compound, symmetry, functional, result
Bi(CO3)F, No. 38, HSE06 hybrid DFT, average volume per atom 14.0 A^3/atom
RbSbS2, No. 15, r2SCAN+rVV10, formation energy per atom -0.86 eV atom⁻¹